the gas-phase dissociation TiCl(OH)2 → TiCl(OH) + OH was studied in B2GP-PLYP-D3(BJ)//ωB97X-D3(BJ) (remark: not checked against measurements), where its bond dissociation energy (BDE) at 0 K equals 5.03 eV.

Within ωB97M-V//ωB97X-D3(BJ), the gas-phase dissociation LaMe2 → LaMe + CH3 (remark: not checked against measurements) is found to have a bond dissociation energy (BDE) at 0 K of 2.51 eV.

the NbCl5 + AsH3 dissociation channel of the isolated NbCl5(AsH3) molecule was studied in B2GP-PLYP-D3(BJ)//ωB97X-D3(BJ) (remark: not checked against measurements), where its bond dissociation energy (BDE) at 0 K equals 0.59 eV.

the gas-phase bond fission of TaClBr3 yielding TaBr3 + Cl was studied in PBE0-D3(BJ)//ωB97X-D3(BJ) (remark: not checked against measurements; a ground state's spin is unsure), where its bond dissociation energy (BDE) at 0 K equals 4.48 eV.